## Sr2MnO3 (space group Immm)
PET-OMat-S (machine-learned potential) results
remark: without LO-TO splitting
highest zone-center phonon: 538 cm⁻¹

## TaTiCN (space group P-6m2)
PBEsol+SOC results
density of states within about 0.2 eV of the Fermi level: 0.673 states/eV per atom
largest spin moment on one atom: 0.382 μB
largest orbital moment on one atom, in size: 0.006 μB

## CdCoS₂ (space group P-4m2)
r2SCAN+rVV10 results
remark: not the ground state
lowest optical phonon at the zone centre (negative if imaginary): 95.70 cm⁻¹

## Sr₂AuO₂Br (space group R-3m)
DFT-PBEsol results
bulk modulus: 52 GPa

## Sr₂LuAsO₆ (space group Fm-3m)
DFT-PBEsol results
mean electronic relative permittivity: 4.240
long-wavelength refractive index (mean over directions): 2.059
birefringence (extraordinary less ordinary index): 0.000

## Hf₂BC (space group Amm2)
rev-vdW-DF2 results
density of states within about 0.2 eV of the Fermi level: 0.311 states/eV per atom
mean Fermi velocity: 5.304 10⁵ m/s

## NbO (space group R-3m)
DFT-PBEsol results
elastic constant C13: 116.5 GPa
elastic constant C33: 569.1 GPa
elastic constant C44: 168.5 GPa
Poisson's ratio (Hill average): 0.272
longitudinal speed of sound in a polycrystal: 7.441 km/s
transverse speed of sound in a polycrystal: 4.163 km/s

## CoPdNi₂ (space group R3m), -1.2% biaxial strain in the (0001) plane
DFT-PBEsol results
remark: without LO-TO splitting
highest zone-center phonon: 308 cm⁻¹